Formula & Space group & Case & Method & Remark & Result \\
\hline
wurtzite GaN & P63mc & Al on Ga's site next to interstitial N, charge +1, Cs symmetry & HSE06 at r²SCAN's lattice & - & length of the defect's N-N bond 1.258 Å; mean Al–N distance (defect Al to 4 N neighbours) 1.871 Å \\
2H-AlN & - & nitrogen self-interstitial next to a gallium dopant on an aluminum site (N$_\text{i}$–Ga$_\text{Al}$), charge state +3, C1 symmetry & r2SCAN & the structure may be metastable in r2SCAN & length of the defect's N-N bond 1.126 Å; total spin magnetic moment 0 μ_B \\
beta-Ga2O3 & C2/m & N on O's site next to N on O's site, charge +2, at a 3-fold site of O, Ci symmetry & RPBE at r²SCAN's lattice & - & length of the defect's N-N bond 1.249 Å \\